DFT results

According to PBEsol, Si: silicon with 3 N added, in charge state +1, structure 5374b4 has an E − E_initial of -0.79 eV.
At the PBEsol level, SiO2: α-quartz with 1 C and 3 N added, and 2 O removed, structure 86bad6 shows an E − E_initial of -0.07 eV.
According to PBEsol, HfO2: polar orthorhombic HfO2 with 1 C and 1 Zr added, and 1 Hf and 2 O removed, in charge state +2, structure 3c08e6 has an E − E_initial of 1.14 eV.
According to PBEsol, SiC: 4H-SiC with 1 N added, and 1 C and 1 Si removed, in charge state −1, structure 9d6f24 has an E − E_initial of -0.33 eV.
According to PBEsol, GaN: GaN with 1 C, 1 Mg and 1 H added, and 1 Ga and 2 N removed, structure 165dd4 has an E − E_initial of -0.33 eV.
According to DFT-r2SCAN, Ge: germanium with 3 O added, structure 901823 has an E − E_initial of -4.87 eV.
According to PBEsol, MoS2: monolayer MoS2 with 2 Ni and 1 Re added, and 1 Mo and 1 S removed, structure 36710b has an E − E_initial of 0.18 eV.
According to PBEsol, WS2: monolayer WS2 with 3 W removed, structure 52d717 has an E − E_initial of 1.83 eV.
At the PBEsol level, Cu: the Cu(111) surface with 1 O and 1 Si added, structure 1805a2 shows an E − E_initial of -0.27 eV.
According to PBEsol, Ru: the Ru(0001) surface with 2 C and 2 O added, structure 4fc74c has an E − E_initial of -0.58 eV.